tetragonal Fe5Co4Al (P4/mmm) by r2SCAN meta-GGA → atomic volume 11.5 Å³ per atom